Q: What does DFT-r2SCAN give for CsPdF₃ in Pm3̄m (temperature: 300 K)?
A: The lattice thermal conductivity is 3.2 W/m·K, the phonon thermal conductivity of the isotopically pure crystal is 3.2 W/m·K, the lattice thermal conductivity at a grain size of 100 nm is 2.7 W/m·K, the lattice thermal diffusivity α_L is 1.4 mm²/s, the isochoric heat capacity Cv is 2.28 MJ/(m³ K) and the heat-capacity-weighted anharmonic linewidth (% of frequency) is 3.1.

Task: estimate the r2SCAN+U+rVV10 result for NiO₂ in P6₃mc (temperature: 600 K).
Answer: median velocity of phonons carrying heat along the worst-conducting direction 1.5 km/s and median lifetime of heat-carrying phonons along the direction of lowest thermal conductivity 13 ps